DFT results

Calculations on Ba2Pt3Sn5 in Ibam with DFT (r2SCAN) yield an enthalpy of formation of -0.79 eV/atom.
With DFT (r2SCAN), we obtain for thallium indium sulfide (TlIn5S8) in Cm, monoclinic an energy separation ΔE to the next valence band of 0.01 eV.
Calculations on MgTaNbO6 in P-31c with DFT (r2SCAN) yield an in-plane (ab) electron effective mass of 1.9 m_e and an electron m* (∥ c) of 5.7 m_e.
With DFT (r2SCAN), we obtain for barium silver fluoride (BaAgF5) in P-1, triclinic a me* at 4° from [10−1] of 7.8 m_e and a me* at 26° from [111] of 21 m_e.
With DFT (r2SCAN), we obtain for intermetallic Mg2HfPd2 in Cmmm, orthorhombic a modulus of the hafnium nuclear quadrupole coupling e²Qq/h of 394 MHz, a highest nuclear quadrupole resonance frequency of hafnium of 83.9 MHz, a Vzz(Pd) of -2.39 ×10²¹ V/m², a Pd quadrupolar asymmetry parameter ηQ of 0.70, a modulus of the palladium nuclear quadrupole coupling e²Qq/h of 38.1 MHz and a highest nuclear quadrupole resonance frequency of palladium of 10.6 MHz.
Calculations on K2ThI2Br4 in I4/mmm, tetragonal with r²SCAN+rVV10 yield a modulus of the thorium nuclear quadrupole coupling e²Qq/h of 1489 MHz, a highest nuclear quadrupole resonance frequency of thorium of 447 MHz, a Vzz(I) of 2.59 ×10²¹ V/m², an I quadrupolar asymmetry parameter ηQ of 0.00, a modulus of the iodine nuclear quadrupole coupling e²Qq/h of 43.1 MHz and a highest nuclear quadrupole resonance frequency of iodine of 12.9 MHz.
With DFT (r2SCAN), we obtain for intermetallic TaRuRhGa in I-4m2, tetragonal a real dielectric function ε1(633 nm) of 20 and an ε2 at 633 nm of 19.
Calculations on rubidium nickel indium bromide (RbNiInBr6) in P312, trigonal with r²SCAN+U+rVV10 shifted to the HSE06 gap yield a n(0) of 1.84, a high-frequency dielectric constant of 3.40, a real part of the complex refractive index at 589 nm of 1.90, a zero-frequency electronic birefringence Δn(0) of 0.038, a birefringence at 589 nm of 0.049 and an Abbe's number of 22.
Calculations on rubidium iron selenide (Rb3FeSe4) in C2, monoclinic with hybrid DFT (HSE06) yield a calculated Eg^dir of 1.81 eV.
Calculations on cesium copper oxide (CsCu3O2) in P-3m1, trigonal with DFT (r2SCAN) yield an enthalpy of formation of -0.82 eV/atom.
Calculations on intermetallic CaNiCu in Imma, orthorhombic with DFT (r2SCAN) yield a ρ × λ (worst axis) of 21.3 ×10⁻¹⁶ Ω m².
With DFT (r2SCAN), we obtain for the 119Sn Mössbauer spectrum of intermetallic Ir2AuSn4 in R-3m, rhombohedral an average Mössbauer isomer shift (IS) referenced to CaSnO3 or SnO2 of 1.76 mm/s.
Calculations on Cu3PSe3S in Cm, monoclinic with GW (G0W0 from r²SCAN) yield a Z(VBM) of 0.69 and a quasiparticle weight at the conduction band minimum of 0.73.
With DFT (r2SCAN), we obtain for potassium neptunium zirconium sulfide (K3NpZr2S6) in C2/m, monoclinic a density of states at the Fermi level with spin-orbit coupling of 0.20 per eV per atom.
With r²SCAN+rVV10, we obtain for BiS (bismuth monosulfide) in Cm, monoclinic a B0 of 33 GPa.
With DFT (r2SCAN), we obtain for strontium cobalt platinum nitride (Sr2CoPtN) in P4/mmm, tetragonal a DOS at the Fermi level of 0.035 per eV per atom.